Calculated properties

Formula	Case	Functional	Remark	d(C_ads–H_surf), shortest [angstrom]	Precursor Ru height relative to the top of the undisturbed layer (highest heavy atom) [angstrom]	Adsorbate net charge from Bader analysis [e]
disordered RuO$_{2}$ adlayer on Ru(0001) with surface OH coverage of 3.8 per nm² (model of native RuOx on Ru)	bis(ethylcyclopentadienyl)ruthenium adsorbed on a full inhibitor layer of bis(dimethylamino)dimethylsilane (bound by SiMe2(NMe2)2 + H* → SiC4H12N* + C2H7N; 1.9 per nm²), less one molecule per cell,, in-plane cell area 1.57 nm²	r2SCAN+rVV10	its electronic state is in doubt; one patch of a glass that a learned potential made	2.48	1.1	0.12
amorphous Si3N4 with 4.3 NH2 and 4.3 NH per nm²	bis(ethylcyclopentadienyl)ruthenium adsorbed on a full inhibitor layer of 1,2-ethanedithiol (bound by ethanedithiol + NH2* → C2H5S2* + NH3; 3.4 per nm²), less one molecule per cell,, 1.16 nm² cell	r2SCAN+rVV10	one patch of a glass that a learned potential made; the reference layer relaxed to a lower form; the slab has a lower form	2.45	1.8	-0.02